## ordered Hf0.5Ti0.5O2 in P-1, no. 2
DD-r2SCANH with spin-orbit coupling results
E_g^dir − E_g (DD-r2SCANH): 0.12 eV

## Na2Zn2Se3 in C2/c, no. 15
HSE results
theoretical energy band gap: 2.61 eV

## apatite-type Ba5(PO4)3F, (0001) facet
r2SCAN+rVV10 results
electron affinity (semilocal DFT): -0.55 eV
semilocal ionization energy: 5.28 eV

## Zr2Fe3Ir in R-3m, no. 166, transition: Curie
r2SCAN disordered spins results
mean-field T_C from the disordered local moment (DLM) state: 1286 K